DFT results

## BaPd2Be (space group I4/mmm)
a learned potential, on a structure that the potential relaxed and DFT didn't results
volume of the MLFF-optimized structure without DFT optimization: 22.21 Å³/atom
MLFF formation energy E_form of the MLFF-optimised structure without DFT re-optimisation: -0.429 eV/atom
MLIP energy above competing phases (MLIP-relaxed structure, no DFT relaxation): 176 meV atom⁻¹